We ran PBEsol on tetragonal Pt₂Ni₅ [I4/mmm] and found that its transverse elastic wave velocity in the polycrystal is 2.591 km s⁻¹ and its θ_D^el is 379.2 K.
When monoclinic Zr₄Mo₄SiGe₃ [Pm] is calculated with MACE-MPA-0 (machine-learned potential), the transverse elastic wave velocity in the polycrystal is 3.456 km s⁻¹ and the θ_D^el is 441.7 K.
When orthorhombic La₂Cu₄AsP₂ [C222₁] is calculated with PET-OMat-S (machine-learned potential), the transverse elastic wave velocity in the polycrystal is 2.229 km s⁻¹ and the θ_D^el is 282.3 K.
When HfMn2O3 [P-62c] is calculated with PET-OMat-S (machine-learned potential), the transverse elastic wave velocity in the polycrystal is 2.705 km s⁻¹ and the θ_D^el is 388.9 K.
When Ga4Si2TeSe [I-4] is calculated with PET-OMAD-S (machine-learned potential), the transverse elastic wave velocity in the polycrystal is 2.508 km s⁻¹ and the θ_D^el is 288.0 K.
We ran PET-OMat-S (machine-learned potential) on cubic ScV₃Ir₁₂ [Im3̄m] and found that its transverse elastic wave velocity in the polycrystal is 3.163 km s⁻¹ and its θ_D^el is 429.2 K.
When MnPd3Al4 [P4/mmm] is calculated with PBEsol, the transverse elastic wave velocity in the polycrystal is 2.953 km s⁻¹ and the θ_D^el is 413.0 K.
When monoclinic BeCd₄Se₂S₃ [C2] is calculated with r2SCAN, the transverse elastic wave velocity in the polycrystal is 2.103 km s⁻¹ and the θ_D^el is 243.8 K.
When tetragonal NiPdAuZn₃ [I4/mmm] is calculated with PBEsol, the transverse elastic wave velocity in the polycrystal is 2.162 km s⁻¹ and the θ_D^el is 303.9 K.
When monoclinic Ni₃Al₂AgCu₉ [Cm] is calculated with PET-OMat-S (machine-learned potential), the transverse elastic wave velocity in the polycrystal is 2.386 km s⁻¹ and the θ_D^el is 345.5 K.
When orthorhombic ordered Mg₃Si₁.₅Ge₀.₅ [Amm2] is calculated with PET-OMAD-S (machine-learned potential), the transverse elastic wave velocity in the polycrystal is 3.201 km s⁻¹ and the θ_D^el is 398.0 K.
When orthorhombic Ta₂RuCo₃Ni₂ [Cmmm] is calculated with SevenNet-l3i5 (machine-learned potential), the transverse elastic wave velocity in the polycrystal is 2.197 km s⁻¹ and the θ_D^el is 316.4 K.
We ran PET-OMAD-S (machine-learned potential) on CuAg3Ge2S6 [P1] and found that its transverse elastic wave velocity in the polycrystal is 1.880 km s⁻¹ and its θ_D^el is 230.8 K.
We ran Stillinger-Weber (force field) on tetragonal Cd₄S₂TeSe [I4̄] and found that its transverse elastic wave velocity in the polycrystal is 2.422 km s⁻¹ and its θ_D^el is 264.9 K.
We ran PBEsol on trigonal Rh₂Ni [P3̄m1] and found that its transverse elastic wave velocity in the polycrystal is 3.527 km s⁻¹ and its θ_D^el is 501.8 K.
When monoclinic Cd₅ZnS₄TeSe [Pm] is calculated with PET-OMat-S (machine-learned potential), the transverse elastic wave velocity in the polycrystal is 1.897 km s⁻¹ and the θ_D^el is 210.8 K.
We ran PET-OMat-S (machine-learned potential) on Mn3Fe6SiGe2 [Immm] and found that its transverse elastic wave velocity in the polycrystal is 3.624 km s⁻¹ and its θ_D^el is 538.4 K.
When La3CuO6 [P2/m] is calculated with PBEsol, the transverse elastic wave velocity in the polycrystal is 2.874 km s⁻¹ and the θ_D^el is 392.9 K.
When Cu4In4Te3SeS4 [P1] is calculated with r2SCAN, the transverse elastic wave velocity in the polycrystal is 2.061 km s⁻¹ and the θ_D^el is 235.8 K.
We ran PET-OMat-S+D3(BJ) (machine-learned potential) on Mg6CrWN8 [Cm] and found that its transverse elastic wave velocity in the polycrystal is 3.680 km s⁻¹ and its θ_D^el is 535.6 K.
When monoclinic Ag₃In₂GaSe₆ [C2/m] is calculated with PET-OMAD-S (machine-learned potential), the transverse elastic wave velocity in the polycrystal is 1.833 km s⁻¹ and the θ_D^el is 222.1 K.
When monoclinic Cu₂ZnSiSSe₃ [Cm] is calculated with PBEsol, the transverse elastic wave velocity in the polycrystal is 2.495 km s⁻¹ and the θ_D^el is 307.1 K.
We ran MACE-MPA-0 (machine-learned potential) on orthorhombic Cs₂KRbMg₂Cd₂Sb₄ [Fmm2] and found that its transverse elastic wave velocity in the polycrystal is 1.589 km s⁻¹ and its θ_D^el is 158.6 K.
We ran MACE-MPA-0 (machine-learned potential) on V3PtRh4 [Amm2] and found that its transverse elastic wave velocity in the polycrystal is 2.813 km s⁻¹ and its θ_D^el is 389.3 K.